Computed values

* antipolar Pbca phase of HfO2 with Ba substituted on 6.25% of the cation sites and 3.12% of the O sites vacant for charge compensation, clamped to the polar phase's (111) plane at +2% biaxial strain, in its own lowest orientation, one quasi-random Hf30Ba2O62 cell: r2SCAN+rVV10 average effective coordination number of Ba 7.4, mean bond distance of Ba to its bonded neighbours 2.647 Å, average effective coordination number of Hf 6.5, mean bond distance of Hf to its bonded neighbours 2.137 Å, average effective coordination number of O 3.2, mean bond distance of O to its bonded neighbours 2.138 Å